First-principles data

* Cu₂CdGeSeTe₃ in No. 8, +0.75% (001) biaxial strain: HSE03+SOC calculated direct band gap 0.355 eV
* In₄N₂PAs in No. 82: HSE06 calculated direct band gap 0.318 eV
* In4Al2AsSb5 in P3m1, +1% biaxial strain in the (0001) plane: r²SCAN+D3(BJ) (remark: doubtful: the gap is so narrow that the bands may be crossed or inverted) calculated direct band gap 0.047 eV
* NaAlO₂ in No. 122: HSE06 calculated direct band gap 6.011 eV